Crystal, Space group, Case, Functional, Result, experiment
alpha-silicon nitride, -, +1.5% biaxial strain in the (0001) plane, DFT (PBEsol), lattice parameter along the a axis 7.890 Å; cell parameter along the c axis 5.589 Å; density ρ 3.092 g/cm^3; avg. NN distance rNN 1.742 Å; smallest first-neighbour distance of nitrogen 1.734 Å; longest N bond length in the first coordination shell 1.762 Å, "unstrained Si3N4 (α, P31c): a = 7.758, c = 5.623 Å (single crystal), density = 3.2 g/cm³ (300 K)"
In2Ga3AlN6, "Cm, #8", -, DFT (PBEsol), lattice parameter along the a axis 12.06 Å; lattice parameter b 3.274 Å; cell parameter along the c axis 7.859 Å; density ρ 6.093 g/cm^3; avg. NN distance rNN 1.959 Å; conventional unit cell angle β 105.1 degrees, -